First-principles data

Within hybrid DFT (HSE06), Nb4AgSnC2 (space group P-6m2) is found to have a N(E) within ~0.4 eV of E<sub>F</sub> of 0.429 states/eV per atom.

Within DFT-PBEsol, CaSc2In3 (space group P4/mmm) is found to have a N(E) within ~0.4 eV of E<sub>F</sub> of 0.694 states/eV per atom.

The point defect Pt<sub>Pd</sub> (site 3 of 5) in Sn<sub>3</sub>Pd<sub>12</sub>W (space group #123) (4.17% Pt substitution) was studied in DFT (r2SCAN), where its N(E) within ~0.4 eV of E<sub>F</sub> equals 0.495 states/eV per atom.

Ni<sub>5</sub>Ir<sub>4</sub> (space group #139) was studied in r²SCAN-L, where its N(E) within ~0.4 eV of E<sub>F</sub> equals 1.478 states/eV per atom.

Within DFT-PBEsol, Ga<sub>2</sub>NiY (space group #63) is found to have a N(E) within ~0.4 eV of E<sub>F</sub> of 0.440 states/eV per atom, a Hill shear modulus of 54.28 GPa, a modulus of elasticity (Hill average) of 138.4 GPa, a Poisson's ratio (Hill) of 0.275, an isotropic aggregate V<sub>P</sub> of 4.954 km s⁻¹ and a polycrystalline transverse sound velocity of 2.759 km s⁻¹.

cuprous hexafluoroantimonate (space group #225) was studied in DFT-PBEsol, where its N(E) within ~0.4 eV of E<sub>F</sub> equals 0.305 states/eV per atom, its spin polarization near the Fermi level equals -32.98 % and its maximum spin magnetic moment on a single atom equals 0.168 μ_B.

An isolated sheet of Co<sub>2</sub>AsTe<sub>2</sub> was studied in hybrid DFT (HSE06), where its N(E) within ~0.4 eV of E<sub>F</sub> equals 0.164 states/eV per atom.

Pb substituting for Si in SrPt2CuSi2 (space group P-3m1) (1 in 8) was studied in HISS, where its N(E) within ~0.4 eV of E<sub>F</sub> equals 0.241 states/eV per atom.

SnZnCa (space group #216) was studied in DFT (LDA), where its N(E) within ~0.4 eV of E<sub>F</sub> equals 0.128 states/eV per atom.

AgPt<sub>2</sub>Mn (space group #10) was studied in OFR2, where its N(E) within ~0.4 eV of E<sub>F</sub> equals 0.578 states/eV per atom and its maximum spin magnetic moment on a single atom equals 3.764 μ_B.

The point defect La<sub>i</sub><sup>×</sup> in Al<sub>2</sub>La<sub>6</sub>O (space group #225) (36-atom host supercell) was studied in DFT-PBEsol, where its N(E) within ~0.4 eV of E<sub>F</sub> equals 1.054 states/eV per atom.

Within DFT (r2SCAN), Pd<sub>3</sub>TiPt<sub>4</sub>Si<sub>2</sub>Ge<sub>2</sub> (space group #107) is found to have a N(E) within ~0.4 eV of E<sub>F</sub> of 0.429 states/eV per atom and a Pt<sub>2</sub>Pd<sub>2</sub>SiGe–Pt<sub>2</sub>Ti<sub>2</sub>SiGe mixing energy (P4mm endmembers as reference) of 48.06 meV/atom.

Within optB88-vdW, the point defect v<sub>Ca</sub><sup>×</sup> (next to 12 Al, 3 Ca and 1 Y) in Al<sub>8</sub>YCa<sub>3</sub> (space group #156) (36-atom host supercell) is found to have a N(E) within ~0.4 eV of E<sub>F</sub> of 0.531 states/eV per atom.

Within BEEF-vdW, a neutral Ga vacancy in Ba3Zn4Ga2 (space group C2/m) (27-atom cell) is found to have a N(E) within ~0.4 eV of E<sub>F</sub> of 0.865 states/eV per atom.

A neutral Se vacancy (site 2 of 3) in Hf2TaSe3Te3 (space group P3m1) (36-atom cell) was studied in r²SCAN+D3(BJ), where its N(E) within ~0.4 eV of E<sub>F</sub> equals 0.433 states/eV per atom.

The point defect Pt<sub>Pd</sub> (next to 6 Au, 2 Cr and 4 Pd) in Au<sub>2</sub>Pd<sub>3</sub>Cr (space group #10) (1 of 12 replaced) was studied in DFT (LDA), where its N(E) within ~0.4 eV of E<sub>F</sub> equals 0.886 states/eV per atom, its total spin magnetic moment of the cell equals 0.000 μ_B and its maximum spin magnetic moment on a single atom equals 3.061 μ_B.

The point defect Cd<sub>i</sub><sup>×</sup> in Cd<sub>11</sub>Eu (space group #141) (24-atom host supercell) was studied in DFT (r2SCAN), where its N(E) within ~0.4 eV of E<sub>F</sub> equals 0.500 states/eV per atom, its spin polarization near the Fermi level equals 45.32 %, its total spin magnetic moment of the cell equals 14.18 μ_B and its maximum spin magnetic moment on a single atom equals 6.552 μ_B.

Within r²SCAN+rVV10+SOC, Ta<sub>6</sub>Y<sub>3</sub>ON<sub>11</sub> (space group #8) (distant dopant pair) is found to have a N(E) within ~0.4 eV of E<sub>F</sub> of 0.211 states/eV per atom.

Within BEEF-vdW, a neutral Cu-on-Pd antisite (6-fold site) in Pd5CuSe8 (space group I-4m2) (28-atom cell) is found to have a N(E) within ~0.4 eV of E<sub>F</sub> of 0.545 states/eV per atom.

The point defect Nb<sub>Ca</sub> in infinite-layer CuCaO<sub>2</sub> (1 of 8 replaced) was studied in DFT-PBEsol, where its N(E) within ~0.4 eV of E<sub>F</sub> equals 0.204 states/eV per atom.

Within hybrid DFT (HSE06), GeSi<sub>6</sub>C<sub>6</sub>Sn (space group #8) is found to have a N(E) within ~0.4 eV of E<sub>F</sub> of 0.067 states/eV per atom.

Within hybrid DFT (HSE06), the point defect v<sub>O</sub><sup>×</sup> (3-fold site) in Bi<sub>2</sub>AgPtO<sub>6</sub> (space group #146) (30-atom host supercell) (remark: doubtful: the average over energy may be far from the value at the Fermi level itself, and can even change the other way) is found to have a N(E) within ~0.4 eV of E<sub>F</sub> of 0.256 states/eV per atom.

Sc4Sb2PS (space group P2/m) was studied in DFT-PBEsol, where its N(E) within ~0.4 eV of E<sub>F</sub> equals 0.385 states/eV per atom.

Within DFT-PBEsol, the point defect Ge<sub>Nb</sub><sup>×</sup> (next to 2 Ge and 12 Nb) in Nb<sub>8</sub>Ge (space group #69) (36-atom host supercell) is found to have a N(E) within ~0.4 eV of E<sub>F</sub> of 0.949 states/eV per atom.